With DFT-HSE06, we obtain for a C–C defect pair (CN–CN) in h-boron nitride (space group P6₃/mmc) (at the measured lattice, charge -1, spin 1/2, about C2v symmetry, nucleus: B with 2 N at 1.45 to 1.46 Å and 1 C at 1.50 Å, 1.5 Å from the atom with the most spin, mean of 2 alike) a quadrupole coupling eQVzz/h of ¹¹B of 4.14 MHz, a field-gradient asymmetry η of 0.42, a net spin on the atom (in its Voronoi cell) of 0.055 electrons and a net p spin on the atom (in its PAW sphere) of 0.024 electrons.
Calculations on a vacancy–B defect pair (VO–BSi) in HfSiO₄ (hafnium silicate) (space group I4₁/amd) (charge 0, spin 1/2, about Cs symmetry, nucleus: B with 3 O at 1.39 Å, part of the defect, 4.13 Å from the atom with the most spin) with DFT-HSE06 yield a quadrupole coupling eQVzz/h of ¹¹B of 3.37 MHz, a field-gradient asymmetry η of 0.13, a net spin on the atom (in its Voronoi cell) of 0.073 electrons and a net p spin on the atom (in its PAW sphere) of 0.003 electrons.